v2-sregTM predicts that TaWMo2Si2Ge6 in No. 44 has a computed electronic band gap of 0.00 eV.
rVV10 gives HfZrTi2V2Ru2 in P-4m2 (remark: not the ground state) a computed electronic band gap of 0.00 eV.
SCAN+rVV10 gives SrCrF6 in No. 225 a computed electronic band gap of 0.00 eV.
mBEEF gives CaRhFeAsP in Imm2 (+2.25% shear strain between [010] and [001]) a computed electronic band gap of 0.00 eV.
PBEsol+DMFT gives CoPtCu6 in No. 187 (on the lattice of CoPtNi6) a computed electronic band gap of 0.00 eV.
HSE06 predicts that AgInZnSiTe4 in No. 82 has a computed electronic band gap of 0.71 eV.
mBEEF gives LaFeCuAl5 in No. 44 (+6.75% shear strain between [001] and [010]) a computed electronic band gap of 0.00 eV.
HSE06 gives Cs2KHS2O8 in C2/m (on the lattice of Cs2KHSe2O8) a computed electronic band gap of 6.74 eV.
HSE12s gives Ti2VMo2 in R-3m a computed electronic band gap of 0.00 eV.
HSE06 gives SrCo4P3 in No. 123 a computed electronic band gap of 0.00 eV.
HSE06 predicts that Au4CdHgBr8 in Amm2 (on the lattice of Ag4CdHgBr8) has a computed electronic band gap of 2.03 eV.
HISS predicts that InGaMgSe4 in No. 160 has a computed electronic band gap of 0.83 eV.